Mg₂Zn₂Cd₂SSe₅ in #156 by HSE06 (remark: doubtful: it includes the strain energy of another functional's geometry) → energy of mixing from Mg2Zn4SSe5 and Mg2Cd4SSe5 in the P3m1 structure 18.64 meV/atom